Within PBEsol, an Al2B3P5(010) slab (space group Cm, #8) (6.8 Å film) is found to have a valence band maximum below the vacuum level of 5.49 eV.
Within RPBE, a Ge2SiC(11-20) slab (space group P3m1, #156) (7.2 Å film) is found to have a valence band maximum below the vacuum level of 4.64 eV.
Within r2SCAN+D3(BJ), an Al2CTe(11-20) slab (space group R3m, #160) (11.0 Å film) is found to have a valence band maximum below the vacuum level of 4.73 eV.
Within HSE06@PBE, a GaAlAs2(100) slab (space group P-4m2, #115) (6.1 Å film) is found to have a valence band maximum below the vacuum level of 5.57 eV.